Calculated properties

| formula | space group | theory | result | measured |
|---|---|---|---|---|
| Cu2Ti3Sb(PO4)6 | R3 | r2SCAN+U | density of states effective mass for electrons 14 m₀; effective conduction band density of states (300 K) 1.4e+21 cm⁻³; energy separation to the next conduction band of the same spin 0.07 eV; energy offset to the CBM of the other spin channel 0.12 eV; m$_h$* (DOS) 32 m₀; valence band effective density of states N$_v$ at 300 K 4.6e+21 cm⁻³ | - |
| FeTiRuO$_6$ | P$\bar{3}$1c | r2SCAN+U | density of states effective mass for electrons 3.8 m₀; effective conduction band density of states (300 K) 1.8e+20 cm⁻³; energy separation to the next conduction band of the same spin 0.14 eV; energy offset to the CBM of the other spin channel 0.85 eV; effective mass of holes 2.7 m₀; m$_h$* (DOS) 6.4 m₀ | - |
| SrIn$_2$NpF$_8$ | Pmmm | r²SCAN | density of states effective mass for electrons 22 m₀; effective conduction band density of states (300 K) 2.5e+21 cm⁻³; energy separation to the next conduction band of the same spin 0.00 eV; energy offset to the CBM of the other spin channel 0.86 eV; effective mass of holes 1.4 m₀; m$_h$* (DOS) 0.82 m₀ | - |
| KRhBr$_4$ | C2/c | r2SCAN+rVV10 | density of states effective mass for electrons 7.3 m₀; effective conduction band density of states (300 K) 5e+20 cm⁻³; E$_{CB2}$ − E$_{CB1}$ 0.01 eV; effective mass of holes 7.0 m₀; m$_h$* (DOS) 13 m₀; valence band effective density of states N$_v$ at 300 K 1.2e+21 cm⁻³ | - |
| AgAlGeS$_4$ | I$\bar{4}$ | r²SCAN | density of states effective mass for electrons 3.9 m₀; effective conduction band density of states (300 K) 1.9e+20 cm⁻³; E$_{CB2}$ − E$_{CB1}$ 0.68 eV; effective mass of holes 1.8 m₀; m$_h$* (DOS) 4.3 m₀; valence band effective density of states N$_v$ at 300 K 2.3e+20 cm⁻³ | - |
| Li2YNpF8 | I-4 | r²SCAN | density of states effective mass for electrons 20 m₀; effective conduction band density of states (300 K) 2.2e+21 cm⁻³; energy separation to the next conduction band of the same spin 0.04 eV; energy offset to the CBM of the other spin channel 0.78 eV; m$_h$* (DOS) 38 m₀; valence band effective density of states N$_v$ at 300 K 6e+21 cm⁻³ | - |
| Ca(OH)I | C2/m | r2SCAN+rVV10 | density of states effective mass for electrons 0.32 m₀; effective conduction band density of states (300 K) 4.6e+18 cm⁻³; E$_{CB2}$ − E$_{CB1}$ 0.99 eV; effective mass of holes 1.0 m₀; m$_h$* (DOS) 2.2 m₀; valence band effective density of states N$_v$ at 300 K 8.3e+19 cm⁻³ | - |
| LiSrVF$_6$ | P$\bar{3}$1c | r2SCAN+U | density of states effective mass for electrons 22 m₀; effective conduction band density of states (300 K) 2.5e+21 cm⁻³; energy separation to the next conduction band of the same spin 0.00 eV; energy offset to the CBM of the other spin channel 1.25 eV; m$_h$* (DOS) 25 m₀; valence band effective density of states N$_v$ at 300 K 3.1e+21 cm⁻³ | - |
| C$_{32}$H$_{36}$N$_2$O$_4$S$_2$ | P$\bar{1}$ | r2SCAN+rVV10 | density of states effective mass for electrons 4.1 m₀; effective conduction band density of states (300 K) 2.1e+20 cm⁻³; E$_{CB2}$ − E$_{CB1}$ 0.57 eV; effective mass of holes 3.1 m₀; m$_h$* (DOS) 5.0 m₀; valence band effective density of states N$_v$ at 300 K 2.8e+20 cm⁻³ | - |
| NiFe$_2$(PO$_4$)$_2$ | P2$_1$/c | r2SCAN+U | density of states effective mass for electrons 30 m₀; effective conduction band density of states (300 K) 4.1e+21 cm⁻³; energy separation to the next conduction band of the same spin 0.00 eV; energy offset to the CBM of the other spin channel 0.56 eV; m$_h$* (DOS) 25 m₀; valence band effective density of states N$_v$ at 300 K 3.1e+21 cm⁻³ | - |
| SiO$_2$ | Imma | r²SCAN | density of states effective mass for electrons 0.63 m₀; effective conduction band density of states (300 K) 1.3e+19 cm⁻³; E$_{CB2}$ − E$_{CB1}$ 2.67 eV; effective mass of holes 1.9 m₀; m$_h$* (DOS) 4.1 m₀; valence band effective density of states N$_v$ at 300 K 2.1e+20 cm⁻³ | - |
| CaV$_2$O$_4$ | P2$_1$/m | r2SCAN+U | density of states effective mass for electrons 11 m₀; effective conduction band density of states (300 K) 9.3e+20 cm⁻³; energy separation to the next conduction band of the same spin 0.00 eV; effective mass of holes 4.5 m₀; m$_h$* (DOS) 7.8 m₀; valence band effective density of states N$_v$ at 300 K 5.4e+20 cm⁻³ | - |
| Ba2Cd(BO3)2 | C2/m | r²SCAN | density of states effective mass for electrons 0.48 m₀; effective conduction band density of states (300 K) 8.3e+18 cm⁻³; E$_{CB2}$ − E$_{CB1}$ 1.02 eV; effective mass of holes 1.8 m₀; m$_h$* (DOS) 2.6 m₀; valence band effective density of states N$_v$ at 300 K 1e+20 cm⁻³ | - |
| NaAgAlF$_6$ | P4$_2$nm | r²SCAN | density of states effective mass for electrons 25 m₀; effective conduction band density of states (300 K) 3.1e+21 cm⁻³; energy separation to the next conduction band of the same spin 0.00 eV; m$_h$* (DOS) 35 m₀; valence band effective density of states N$_v$ at 300 K 5.2e+21 cm⁻³; valence-band separation E$_{v1}$ − E$_{v2}$ within the VBM spin channel 0.00 eV | - |
| KTlSn$_2$Br$_6$ | R3 | r2SCAN+rVV10 | density of states effective mass for electrons 4.6 m₀; effective conduction band density of states (300 K) 2.4e+20 cm⁻³; E$_{CB2}$ − E$_{CB1}$ 0.00 eV; effective mass of holes 0.98 m₀; m$_h$* (DOS) 0.93 m₀; valence band effective density of states N$_v$ at 300 K 2.2e+19 cm⁻³ | - |
| Li$_2$AgAsO$_4$ | I$\bar{4}$2m | r²SCAN | density of states effective mass for electrons 0.40 m₀; effective conduction band density of states (300 K) 6.3e+18 cm⁻³; E$_{CB2}$ − E$_{CB1}$ 4.11 eV; effective mass of holes 2.1 m₀; m$_h$* (DOS) 6.5 m₀; valence band effective density of states N$_v$ at 300 K 4.2e+20 cm⁻³ | - |
| K$_2$AgH$_3$ | Cmce | r²SCAN | density of states effective mass for electrons 1.8 m₀; effective conduction band density of states (300 K) 5.9e+19 cm⁻³; E$_{CB2}$ − E$_{CB1}$ 0.00 eV; effective mass of holes 2.0 m₀; m$_h$* (DOS) 6.1 m₀; valence band effective density of states N$_v$ at 300 K 3.8e+20 cm⁻³ | - |
| Ga$_2$GeCl$_8$ | C2/m | r2SCAN+rVV10 | density of states effective mass for electrons 1.7 m₀; effective conduction band density of states (300 K) 5.5e+19 cm⁻³; E$_{CB2}$ − E$_{CB1}$ 0.02 eV; effective mass of holes 3.3 m₀; m$_h$* (DOS) 4.9 m₀; valence band effective density of states N$_v$ at 300 K 2.7e+20 cm⁻³ | - |
| C$_{17}$H$_{15}$CuNO$_4$ | P$\bar{1}$ | r2SCAN+rVV10 | density of states effective mass for electrons 19 m₀; effective conduction band density of states (300 K) 2e+21 cm⁻³; energy separation to the next conduction band of the same spin 1.08 eV; m$_h$* (DOS) 19 m₀; valence band effective density of states N$_v$ at 300 K 2.1e+21 cm⁻³; valence-band separation E$_{v1}$ − E$_{v2}$ within the VBM spin channel 0.43 eV | - |
| KBiCu2Cl6 | R-3 | r2SCAN+rVV10 | density of states effective mass for electrons 1.1 m₀; effective conduction band density of states (300 K) 2.8e+19 cm⁻³; E$_{CB2}$ − E$_{CB1}$ 0.62 eV; effective mass of holes 19 m₀; m$_h$* (DOS) 25 m₀; valence band effective density of states N$_v$ at 300 K 3.2e+21 cm⁻³ | - |
| Cs$_3$As | P6$_3$cm | r2SCAN+rVV10 | density of states effective mass for electrons 0.25 m₀; effective conduction band density of states (300 K) 3.2e+18 cm⁻³; E$_{CB2}$ − E$_{CB1}$ 0.64 eV; effective mass of holes 3.5 m₀; m$_h$* (DOS) 9.3 m₀; valence band effective density of states N$_v$ at 300 K 7.2e+20 cm⁻³ | - |
| CaSn$_5$Te$_6$ | C2/m | r2SCAN+rVV10 | density of states effective mass for electrons 0.25 m₀; effective conduction band density of states (300 K) 3.2e+18 cm⁻³; E$_{CB2}$ − E$_{CB1}$ 0.14 eV; effective mass of holes 0.11 m₀; m$_h$* (DOS) 0.12 m₀; valence band effective density of states N$_v$ at 300 K 1e+18 cm⁻³ | - |
| CrSi$_2$ | Fddd | r²SCAN | density of states effective mass for electrons 0.97 m₀; effective conduction band density of states (300 K) 2.4e+19 cm⁻³; E$_{CB2}$ − E$_{CB1}$ 0.61 eV; effective mass of holes 1.2 m₀; m$_h$* (DOS) 1.6 m₀; valence band effective density of states N$_v$ at 300 K 5.3e+19 cm⁻³ | CrSi2 (C40, P6222): hole mass 5 m_e (density-of-states, approximate) |
| BaCoF$_4$ | Cc | r2SCAN+U | density of states effective mass for electrons 48 m₀; effective conduction band density of states (300 K) 8.2e+21 cm⁻³; energy separation to the next conduction band of the same spin 0.00 eV; m$_h$* (DOS) 24 m₀; valence band effective density of states N$_v$ at 300 K 3e+21 cm⁻³; valence-band separation E$_{v1}$ − E$_{v2}$ within the VBM spin channel 0.00 eV | - |